{"compound": "LiTa3Os4(102) surface", "space_group": "I41/amd", "method": "DFT (r2SCAN)", "surface energy [J/m2]": 3.06}
{"compound": "LiIrSi2O6", "space_group": "C2/c", "system": "(100) surface", "method": "DFT (r2SCAN)", "remark": "may be polar", "surface energy [J/m2]": 1.31}
{"compound": "MgBeSi2N4", "space_group": "Pc", "system": "interstitial H (H_i)", "method": "DFT (r2SCAN)", "remark": "in a cell of 32 atoms", "binding energy of one added H atom [eV]": -2.80, "volume that one added H atom takes up [Å³]": 7.5}
{"compound": "HgTa2S4", "space_group": "P2/c", "method": "r2SCAN+rVV10", "remark": "the magnetic order is undecided", "largest atomic moment [μB]": 0.16, "magnetisation [T]": 0.06, "size of the spin polarisation at Fermi level [%]": 43, "lead of parallel spins over the best other order [meV per magnetic atom]": 1}